[r2SCAN on r2SCAN+rVV10 geometries] clean AlN(10-10) surface, surface Al atom (bonded to 3 N, and to F of the adsorbate; 0.2 Å above the adsorbate-free surface's top heavy atom) beside reacted NF3 (split into N (on N) and 3 × F (on Al)), surface concentration Γ = 1.08 nm⁻² (remark: other products may be lower): Al Bader charge (ground state) = 2.43 e, Bader charge of Al with the core hole (hole charge included) = 2.78 e
[RPBE//rev-vdW-DF2] transfer of one hydrogen atom from adsorbed AlH(N(CH3)3) to the Al/Sc-terminated Al3Sc(111) surface (leaving adsorbed Al(N(CH3)3)) (remark: this method puts whole depositions too far uphill): reaction energy for separately adsorbed reactants and products = -0.33 eV